additional aluminum atom in the amorphous Na₂Si₂O₅ matrix, ground-state site in each structural model, averaged over models | PBEsol on r2SCAN geometries (remark: not checked against measurements; a learned potential made the glass; charge or spin leaves the guest in some cells; a charge between them is left out, as it didn't stay on the guest) | trap level Et − Ev (+3/+1): 2.74 eV
Se substitutional at the In site of freestanding single-layer InSe | HSE (remark: such values missed their lab check) | trap level Et − Ev (+1/0): 0.65 eV | trap depth Ec − Et (+1/0): 1.62 eV | (+1/0) charge transition level relative to the vacuum level: -5.79 eV | trap level Et − Ev (0/−1): 1.12 eV | trap depth Ec − Et (0/−1): 1.15 eV | (0/-1) charge transition level relative to the vacuum level: -5.32 eV
α-Ga2O3 (R-3c), interstitial Cr | r2SCAN with HSE06 band edges (remark: a lower state may be missing; less sure for a partly filled d or f shell; an unsure finite-size correction; the host's gap may be too narrow) | trap level Et − Ev (+4/+3): 0.89 eV | trap depth Ec − Et (+4/+3): 3.75 eV | trap level Et − Ev (+3/+2): 3.71 eV | trap depth Ec − Et (+3/+2): 0.93 eV
indium gallium zinc oxide (R3m, no. 160), antimony at the gallium position | HSE (remark: the host's gap may be too narrow) | trap level Et − Ev (+2/0): 2.72 eV | trap depth Ec − Et (+2/0): 0.32 eV
Au_Mo in free-standing monolayer 2H-MoS₂ | dielectric-dependent range-separated hybrid r2SCAN (remark: such values missed their lab check) | trap level Et − Ev (+2/+1): -0.16 eV | trap depth Ec − Et (+2/+1): 2.92 eV | (+2/+1) charge transition level relative to the vacuum level: -6.82 eV | trap level Et − Ev (+1/0): 0.93 eV | trap depth Ec − Et (+1/0): 1.83 eV | (+1/0) charge transition level relative to the vacuum level: -5.73 eV
zinc-blende GeSi (F-43m), K on Si's site | HSE (remark: not converged with the cell's size) | trap level Et − Ev (+1/0): 0.38 eV | trap depth Ec − Et (+1/0): 0.71 eV | trap level Et − Ev (0/−1): 0.74 eV | trap depth Ec − Et (0/−1): 0.36 eV
silicon, scandium interstitial, lowest-energy structure taken separately for each charge | HSE (remark: the spin is unsure) | trap level Et − Ev (+1/0): 0.93 eV | linear pressure coefficient of ε(+1/0) − E_VBM: -17 meV/GPa | pressure derivative of the (+1/0) level depth below the conduction-band minimum: 0 meV/GPa [expt.: Si (Fd-3m): defect level below the conduction band = 0.21 eV (for Sc, donor, interstitial, DLTS)]
α-quartz silica, vacancy–phosphorus defect pair (V_O–P_Si), overall spin moment 1 μB when the defect charge is 0, 0 μB when it is -1, metastable arrangement when it is -1 | DD-r2SCAN | trap level Et − Ev (0/−1): 8.10 eV | trap depth Ec − Et (0/−1): 2.48 eV
4H-silicon carbide, vacancy–arsenic defect pair (V_C–As_Si), hh configuration (C at an h site, Si at an h site), magnetic moment 1 μB in charge state +2 and 0 μB in charge state +1 | HISS (remark: this method missed its lab check) | trap level Et − Ev (+2/+1): 1.20 eV | trap depth Ec − Et (+2/+1): 2.48 eV
C-type scandium oxide, aluminum at the scandium position, substitutional site 8a, coordination number 6 with O ligands, mean bond length at the site 2.12 Å | r2SCAN with HSE06 band edges + a polaron self-interaction correction (remark: the host's gap may be too narrow) | trap level Et − Ev (+1/0): 0.67 eV | trap depth Ec − Et (+1/0): 5.02 eV
monoclinic hafnium oxide (P2₁/c, no. 14), sulfur at the oxygen position, 3-fold Hf-coordinated O site, mean distance 2.08 Å, total magnetic moment 0 μB for q = 0 and 1 μB for q = -1 | DD-r2SCAN | trap level Et − Ev (0/−1): 6.10 eV | trap depth Ec − Et (0/−1): 0.48 eV
Se on W's site in free-standing monolayer WSe2 (2H) under 2% biaxial compression | r2SCAN+rVV10 + SOC (remark: an unsure charge correction; such values missed their lab check) | trap level Et − Ev (−1/−2): 1.94 eV | trap depth Ec − Et (−1/−2): -0.52 eV | (-1/-2) charge transition level relative to the vacuum level: -3.08 eV